Simulation summary

Within r2SCAN, rutile MoO2 (P42/mnm) is found to have a net magnetization of 0.67 μB per atom.

Within MACE-MPA-0 (machine-learned potential), NiPd5GeSi2 (Amm2) is found to have a volume per atom of 14.3 Å^3/atom.

Within AFQMC, CaMg2Se2S (Imm2) is found to have a cohesive energy Ec of 3.999 eV/atom.

Within PBEsol, La2ZnCu3 (Pmm2) (remark: without LO-TO splitting) is found to have a highest optical phonon frequency at Γ of 193 cm⁻¹.

Within PET-OMat-S+D3(BJ) (machine-learned potential), Cd2PbS2Te (Imm2) (using the Cd2HgS2Te cell parameters) (remark: without LO-TO splitting) is found to have a highest optical phonon frequency at Γ of 313 cm⁻¹.

Ti2PtRhCu2Al2 (P-4m2) was studied in r2SCAN, where its ΔEf equals -0.73 eV/atom.

NbNi2 (Cmcm) (ε_biax = +0.8% in the (001) plane) was studied in LAK, where its density of states within about 0.2 eV of the Fermi energy equals 0.532 states/eV per atom.

Ba2HgO2Br2 (C2/m) was studied in HSE06, where its volume per atom equals 26.8 Å^3/atom.

Ag2CdSnSTe3 (Cm) was studied in r²SCANh, where its calculated band gap equals 0.64 eV.

CsSnH (P21/m) was studied in rSCAN, where its calculated band gap equals 0.73 eV.

PtSe (R3m) was studied in PBEsol, where its volume per atom equals 18.8 Å^3/atom.

InNbO4 (Pnc2) (ε_biax = +1.2% in the (001) plane) was studied in PBEsol, where its energy difference ΔE with respect to the unstrained lattice equals 2.967 meV per atom and its ⟨σ∥⟩ (tension positive) equals 3.277 GPa.